First-principles data

Calculations on the ligand transfer F* + AlCl(CH3)2 → Cl* + AlF(CH3)2, which hands Cl to a top Al atom (originally bonded to 4 F and 2 O) on a-AlOF (1.39 nm² cell) with rev-vdW-DF2//r2SCAN+rVV10 (remark: not checked against measurements; one site of one small amorphous model; the starting site has a lower form) yield a reactant adsorption energy before reaction (negative means binding) of -1.39 eV, a ΔEr from isolated reactants to desorbed products of 0.26 eV, a reaction energy before product desorption, relative to the separated reactants of -1.54 eV, a reaction energy of the product desorption step of 1.80 eV and an energy change of reaction at infinite separation of reactants and products, using the lowest-energy form of the surface found of 0.08 eV.
With rev-vdW-DF2, we obtain for the splitting of CH2OH* into CH2* and OH* on the C54-TiSi2(111) surface with silicon as the outermost layer (remark: not checked against measurements) a reaction energy with each species adsorbed separately of -1.12 eV.
With ωB97M(2)//PBE0-D3(BJ), we obtain for the gas-phase reaction TaCl4(NHtBu) → TaCl4(NH2) + Me2C=CH2 (remark: not checked against measurements) a ΔrH(298 K) of 69.3 kJ mol⁻¹.
With rev-vdW-DF2, we obtain for inward diffusion of N at the Si-terminated MnP-type RhSi(011) surface (axes b < a < c, 1.3 N atoms/nm², from its most stable site on the surface to that up to 2.15 Å deep) (remark: not checked against measurements) an Ea (overall, without ZPE) of 1.57 eV, a ZPE correction to Ea of 0 eV and a frequency prefactor evaluated at 300 °C of 5.2e+12 s⁻¹.